Calculated properties

1. PtGeTe in P213: r2SCAN+rVV10 volume 21 Å³ per atom
2. BaSr2Nb4O8Te in P21/m: PBEsol bulk modulus 116 GPa
3. orthorhombic PdSr₂ in Pnma: isotropic Eliashberg theory in r2SCAN superconducting temperature by isotropic Eliashberg theory 0.0 K
4. rhombohedral GeSnTe₂ in R3m, temperature: 600, bands: hse06, carriers: electrons, doping: 19: strained cells' levels (r2SCAN, without spin-orbit coupling) electrons' deformation potential 2.5 eV
5. monoclinic Ca₂FeMo₃O₁₂ in C2/c: r2SCAN+U energy of formation -2.4 eV per atom
6. cubic Ga₁₂MnY₄ in Im3̄m: r2SCAN volume 19 Å³ per atom
7. trigonal As₂CsGaS₂SiZn₂ in P3m1, temperature: 300: Boltzmann equation in PET-MAD, on a structure that the potential relaxed and DFT didn't share of the lattice thermal conductivity that is tunnelling between modes at 300 K by the Boltzmann equation in a learned potential 1.58 %, share of the heat-carrying phonons' scattering that is by four-phonon collisions at 300 K by the Boltzmann equation in a learned potential 7.7 %, free path beyond which half of the heat is carried at 300 K by the Boltzmann equation in a learned potential 28.4 nm, lattice thermal conductivity along a at 300 K by the Boltzmann equation in a learned potential 7.03 W/(m K), lattice thermal conductivity along b at 300 K by the Boltzmann equation in a learned potential 7.03 W/(m K), lattice thermal conductivity along c at 300 K by the Boltzmann equation in a learned potential 2.57 W/(m K)
8. CdZn3Mn4S8 in P1: r2SCAN volume 21 Å³ per atom
9. triclinic F₇OP in P1̄: HSE06 calculated band gap 5.9 eV
10. trigonal B₄CaN₂OSc₄ in P3̄m1: r2SCAN volume 11 Å³ per atom
11. Ag2In2TeSe3 in C2, (20-1) surface: r2SCAN+rVV10 surface energy 0.4 J/m²
12. orthorhombic In₃NaRb₂Te₆ in Ibam: r2SCAN+rVV10 density 5.29 g/cm³, energy above competing phases 4 meV/atom, cohesive energy 2.98 eV/atom
13. cubic NO₃Ta₂ in Pn3̄m: PBEsol density 11.63 g/cm³, energy above competing phases 366 meV/atom, states at Fermi level 0.60 per eV per atom
14. tetragonal GaLiN₄Sn₂(1 0 2) slab in I4̄2m: r2SCAN surface energy 1.8 J/m²
15. Ba3Sc2S6 in R-3c, temperature: 300: HSE06 lattice thermal conductivity in its best direction at 300 K by the Boltzmann equation in HSE06 3.10 W/(m K), mean lattice thermal conductivity with one isotope of each element at 300 K by the Boltzmann equation in HSE06 2.10 W/(m K), share of the heat-carrying phonons' scattering that is by four-phonon collisions at 300 K by the Boltzmann equation in HSE06 5.9 %, free path beyond which half of the heat is carried at 300 K by the Boltzmann equation in HSE06 23.9 nm, lattice thermal conductivity along a at 300 K by the Boltzmann equation in HSE06 1.58 W/(m K), lattice thermal conductivity along b at 300 K by the Boltzmann equation in HSE06 1.58 W/(m K)
16. trigonal LuSc₂Se₆ in P3̄m1: r2SCAN+rVV10 shear modulus 7 GPa, Young's modulus 20 GPa
17. HgCdTe2 in P-4m2, temperature: 300: Boltzmann equation in PET-MAD, on a structure that the potential relaxed and DFT didn't mean lattice thermal conductivity at 300 K by the Boltzmann equation in a learned potential 1.17 W/(m K), lattice thermal conductivity in its best direction at 300 K by the Boltzmann equation in a learned potential 1.24 W/(m K), lattice thermal conductivity in its worst direction at 300 K by the Boltzmann equation in a learned potential 1.02 W/(m K), ratio of the best direction's lattice thermal conductivity to the worst's at 300 K by the Boltzmann equation in a learned potential 1.22, mean lattice thermal conductivity with one isotope of each element at 300 K by the Boltzmann equation in a learned potential 1.17 W/(m K), mean width of the phonons, as a share of their frequency, at 300 K by the Boltzmann equation in a learned potential 5.58 %
18. tetragonal AgBSe₂ in I4̄2d: r2SCAN+rVV10 volume 19 Å³ per atom
19. LiTaSe2 in R3m: r2SCAN+rVV10 shear modulus 54 GPa, Young's modulus 131 GPa
20. Th3P4-type As₄Th₃, temperature: 300: Boltzmann equation in r2SCAN mean lattice thermal conductivity at 300 K by the Boltzmann equation in r2SCAN 3.26 W/(m K), lattice thermal conductivity in its worst direction at 300 K by the Boltzmann equation in r2SCAN 3.26 W/(m K), ratio of the best direction's lattice thermal conductivity to the worst's at 300 K by the Boltzmann equation in r2SCAN 1.00, mean width of the phonons, as a share of their frequency, at 300 K by the Boltzmann equation in r2SCAN 0.72 %, share of the lattice thermal conductivity that is tunnelling between modes at 300 K by the Boltzmann equation in r2SCAN 3.93 % [experiment: thermal conductivity 5.44 W/(m K)]
21. SrZnGaSi5As2 in P-3m1: HSE06 calculated band gap 1.0 eV
22. rhombohedral CoO₆Rh₃ in R3: r2SCAN bulk modulus 257 GPa
23. rhombohedral GeLiN(0001) slab in R3m: r2SCAN+rVV10 (remark: may be polar) surface energy 1.0 J/m²
24. monoclinic IrSeSi in P2₁/c: r2SCAN net moment 0.0 μB per atom